Simulation summary

- Rh2O3(II)-type gallium(III) oxide, under biaxial strain of +1% in the (010) plane: HSE minimum optical phonon frequency ω_min at the Γ point (imaginary modes negative) 135.9 1/cm
- Y3HfZn4 [P4/mmm, No. 123]: GGA-PBEsol minimum optical phonon frequency ω_min at the Γ point (imaginary modes negative) 53.48 1/cm, phonon contribution to the basal-plane electrical resistivity at 300 K 77.40 μΩ-cm, 300 K lattice-scattering resistivity along c 140.0 μΩ-cm, total EPC strength λ 0.672, electronic mean free path ℓ at 300 K 1.863 nm
- rock salt zinc(II) oxide [Fm-3m, No. 225], -1% strain applied along the [111] axis: GGA-PBEsol minimum optical phonon frequency ω_min at the Γ point (imaginary modes negative) 237.6 1/cm, average high-frequency dielectric constant 5.404, static refractive index n(0) averaged over directions 2.325, optical anisotropy Δn (ne − no) -0.007; vs experiment: unstrained ZnO (P63mc): electronic permittivity = 3.7 (optical frequencies); unstrained ZnO (zincite, P63mc): refractive index = 2, size of the birefringence = 0.016 (at 589 nm, uniaxial positive)
- Cd2InSbO6 [R3, No. 146]: PET-OMat-S (machine-learned potential) minimum optical phonon frequency ω_min at the Γ point (imaginary modes negative) 89.84 1/cm
- CsNa2SbSeS3 [Cm, No. 8]: GGA-PBEsol minimum optical phonon frequency ω_min at the Γ point (imaginary modes negative) 42.86 1/cm, average high-frequency dielectric constant 4.199, static refractive index n(0) averaged over directions 2.049
- In3Al2As5 [R3m, No. 160]: GGA-PBEsol minimum optical phonon frequency ω_min at the Γ point (imaginary modes negative) 32.93 1/cm
- Be4ZrTi [Immm, No. 71]: HSE minimum optical phonon frequency ω_min at the Γ point (imaginary modes negative) 105.1 1/cm
- alpha-O [C2/m]: LDA minimum optical phonon frequency ω_min at the Γ point (imaginary modes negative) 137.4 1/cm